| Compound | System | Method | Remark | Molecular E_ads, negative for exothermic adsorption [eV] |
|---|---|---|---|---|
| bare W(110) | Mo(CO)6 adsorbed on a full inhibitor layer of aniline (bound by aniline → C6H6N* + ½ H2; 2.7 per nm²), less one molecule per cell,, 1.48 nm² cell | optB88-vdW//r²SCAN+rVV10 | not checked against measurements | -0.66 |
| clean TiN(100) surface | MoO2Cl2 adsorbed on a full inhibitor layer of 2,2,6,6-tetramethyl-3,5-heptanedione (enol) (bound by Hthd → C11H19O2* + ½ H2; 1.7 per nm²), surface cell area 1.78 nm² | rev-vdW-DF2//r²SCAN+rVV10 | not checked against measurements; it binds more strongly between the inhibitors; its electronic state is in doubt; the adsorbed precursor is ionized, so this holds only at about one per cell | -1.03 |